## GaAlGeSiAs2 (P3m1)
DFT-HSE06 results
smallest vertical energy difference, up to 5 eV, between the electron band and the next band near the conduction band edge in HSE06: 0.42 eV
limited electron m*_DOS (HSE06): 1.62 mₑ

## KNbSe2 (P63/mmc)
DFT-HSE06 results
smallest vertical energy difference, up to 5 eV, between the electron band and the next band near the conduction band edge in HSE06: 0.02 eV
limited electron m*_DOS (HSE06): 2.11 mₑ

## ordered HgSn0.5Si0.5P2 (I-4, no. 82)
DFT-HSE06 results
smallest vertical energy difference, up to 5 eV, between the electron band and the next band near the conduction band edge in HSE06: 0.90 eV

## PbICl (Pnma), carriers: electrons
DFT-HSE06 results
smallest vertical energy difference, up to 5 eV, between the electron band and the next band near the conduction band edge in HSE06: 0.00 eV
limited electron m*_DOS (HSE06): 1.78 mₑ

## ZnGa2GeN4 (I-4)
DFT-HSE06 results
smallest vertical energy difference, up to 5 eV, between the electron band and the next band near the conduction band edge in HSE06: 1.55 eV

## GaPSZn (R3m, no. 160)
DFT-HSE06 results
smallest vertical energy difference, up to 5 eV, between the electron band and the next band near the conduction band edge in HSE06: 0.23 eV

## Y2ZnGaGeAsO2 (R3m)
DFT-HSE06 results
smallest vertical energy difference, up to 5 eV, between the electron band and the next band near the conduction band edge in HSE06: 0.46 eV
limited electron m*_DOS (HSE06): 0.38 mₑ

## As2Se3 (C2), carriers: electrons
DFT-HSE06 results
smallest vertical energy difference, up to 5 eV, between the electron band and the next band near the conduction band edge in HSE06: 0.84 eV
limited electron m*_DOS (HSE06): 0.65 mₑ

## ordered Hg0.5Zn0.5BeTe2 (Pmm2, no. 25), carriers: both
DFT-HSE06 results
smallest vertical energy difference, up to 5 eV, between the electron band and the next band near the conduction band edge in HSE06: 0.37 eV
HSE06 hole effective mass along the lightest direction: 0.27 mₑ
largest principal hole effective mass (HSE06): 0.49 mₑ
assured hole density-of-states effective mass (HSE06): 0.31 mₑ
valence band complexity factor N_v*K* from HSE06: 0.8
assured hole Fermi surface complexity factor (HSE06): 0.8

## HgSe (Pnma), carriers: electrons
DFT-HSE06 results
smallest vertical energy difference, up to 5 eV, between the electron band and the next band near the conduction band edge in HSE06: 0.00 eV

## SiP (P-3m1)
DFT-HSE06 results
smallest vertical energy difference, up to 5 eV, between the electron band and the next band near the conduction band edge in HSE06: 0.17 eV
limited electron m*_DOS (HSE06): 1.07 mₑ

## CuTe4YZn2 (R3m, no. 160)
DFT-HSE06 results
smallest vertical energy difference, up to 5 eV, between the electron band and the next band near the conduction band edge in HSE06: 1.61 eV
limited electron m*_DOS (HSE06): 1.37 mₑ

## BC5K (P-6m2, no. 187), carriers: electrons
DFT-HSE06 results
smallest vertical energy difference, up to 5 eV, between the electron band and the next band near the conduction band edge in HSE06: 0.00 eV

## GeIrV (F-43m, no. 216)
DFT-HSE06 results
smallest vertical energy difference, up to 5 eV, between the electron band and the next band near the conduction band edge in HSE06: 0.75 eV

## GeSe (C2/m, no. 12), carriers: electrons
DFT-HSE06 results
smallest vertical energy difference, up to 5 eV, between the electron band and the next band near the conduction band edge in HSE06: 0.49 eV
in-plane m*_e,max/m*_e,min (HSE06): 5.7
smallest in-plane principal effective mass of electrons from HSE06: 0.13 mₑ

## H3InO3 (R-3, no. 148), carriers: electrons
DFT-HSE06 results
smallest vertical energy difference, up to 5 eV, between the electron band and the next band near the conduction band edge in HSE06: 4.29 eV

## ZnGa4P4S (R3m)
DFT-HSE06 results
smallest vertical energy difference, up to 5 eV, between the electron band and the next band near the conduction band edge in HSE06: 0.10 eV

## InPSeSi (R3m, no. 160)
DFT-HSE06 results
smallest vertical energy difference, up to 5 eV, between the electron band and the next band near the conduction band edge in HSE06: 0.56 eV
limited electron m*_DOS (HSE06): 1.16 mₑ

## Al2C7N2Si7 (Cmc2_1, no. 36)
DFT-HSE06 results
smallest vertical energy difference, up to 5 eV, between the electron band and the next band near the conduction band edge in HSE06: 0.28 eV

## ordered BaMg1.5Cd0.5As2 (P-4m2, no. 115), carriers: both
DFT-HSE06 results
smallest vertical energy difference, up to 5 eV, between the electron band and the next band near the conduction band edge in HSE06: 0.03 eV
HSE06 hole effective mass along the lightest direction: 0.25 mₑ
largest principal hole effective mass (HSE06): 2.19 mₑ
assured hole density-of-states effective mass (HSE06): 1.97 mₑ
valence band complexity factor N_v*K* from HSE06: 5.9
assured hole Fermi surface complexity factor (HSE06): 5.9

## ordered Ga1.5Al0.5O3 (R-3, no. 148), carriers: electrons
DFT-HSE06 results
smallest vertical energy difference, up to 5 eV, between the electron band and the next band near the conduction band edge in HSE06: 2.55 eV

## As2CaGaO2ScZn (R3m, no. 160), carriers: electrons
DFT-HSE06 results
smallest vertical energy difference, up to 5 eV, between the electron band and the next band near the conduction band edge in HSE06: 0.74 eV

## GePtTe (P2_13, no. 198), carriers: electrons
DFT-HSE06 results
smallest vertical energy difference, up to 5 eV, between the electron band and the next band near the conduction band edge in HSE06: 0.00 eV
limited electron m*_DOS (HSE06): 1.37 mₑ

## K2NbO6Sb (Fm-3m, no. 225), carriers: electrons
DFT-HSE06 results
smallest vertical energy difference, up to 5 eV, between the electron band and the next band near the conduction band edge in HSE06: 0.66 eV

## GeMg3Te (P3m1, no. 156)
DFT-HSE06 results
smallest vertical energy difference, up to 5 eV, between the electron band and the next band near the conduction band edge in HSE06: 0.77 eV

## Tl2BaTe2 (R-3m)
DFT-HSE06 results
smallest vertical energy difference, up to 5 eV, between the electron band and the next band near the conduction band edge in HSE06: 0.66 eV
average effective mass of the heavier carrier (HSE06): 0.41 mₑ

## Mg3As2 (Fdd2), carriers: both
DFT-HSE06 results
smallest vertical energy difference, up to 5 eV, between the electron band and the next band near the conduction band edge in HSE06: 0.23 eV
HSE06 hole effective mass along the lightest direction: 0.43 mₑ
largest principal hole effective mass (HSE06): 0.76 mₑ
assured hole density-of-states effective mass (HSE06): 0.55 mₑ
valence band complexity factor N_v*K* from HSE06: 0.9
assured hole Fermi surface complexity factor (HSE06): 0.9

## 3R beta-In2Se3, carriers: both
DFT-HSE06 results
smallest vertical energy difference, up to 5 eV, between the electron band and the next band near the conduction band edge in HSE06: 2.96 eV
HSE06 hole effective mass along the lightest direction: 0.28 mₑ
largest principal hole effective mass (HSE06): 1.34 mₑ
assured hole density-of-states effective mass (HSE06): 3.22 mₑ
valence band complexity factor N_v*K* from HSE06: 12.9
assured hole Fermi surface complexity factor (HSE06): 12.9

## CaTe (P6_3/mmc, no. 194)
DFT-HSE06 results
smallest vertical energy difference, up to 5 eV, between the electron band and the next band near the conduction band edge in HSE06: 0.07 eV

## Ga2HgSe2Si6 (R-3m, no. 166), carriers: electrons
DFT-HSE06 results
smallest vertical energy difference, up to 5 eV, between the electron band and the next band near the conduction band edge in HSE06: 0.05 eV

## Al2As3GaSi2 (R3m, no. 160)
DFT-HSE06 results
smallest vertical energy difference, up to 5 eV, between the electron band and the next band near the conduction band edge in HSE06: 0.27 eV
limited electron m*_DOS (HSE06): 1.49 mₑ

## PbSn2PoTe2 (I4/mmm)
DFT-HSE06 results
smallest vertical energy difference, up to 5 eV, between the electron band and the next band near the conduction band edge in HSE06: 0.28 eV